We ran r2SCAN+D3(BJ) on the neutral Vac_Al defect (site 1 of 2) in Ba₂RuAlO₆ (R-3m) (40-atom supercell) (remark: not the ground state) and found that its total spin magnetic moment of the cell is 9 Bohr magnetons and its largest local magnetic moment (spin contribution) is 1.680 Bohr magnetons.